At the PBEsol level, hexagonal U₂Co₃Si (P6₃/mmc) ((0001) in-plane biaxial strain of +2.4%) shows a volume of 14.0 Å³/atom.